Q: What does rev-vdW-DF2 give for the N penetration TS at TiSi(210) (Si/Ti-terminated) (axes b < c < a, the most weakly bound atom of an adsorbed layer of 5.1 N atoms/nm² (5 per cell), with the others left on the surface, between its most stable site on the surface and that up to 2.15 Å deep)?
A: The N vibrational frequency (lower of two transverse modes, frozen lattice) is 508 cm⁻¹ and the higher of the two N vibrational frequencies perpendicular to the path (host atoms fixed) is 665 cm⁻¹.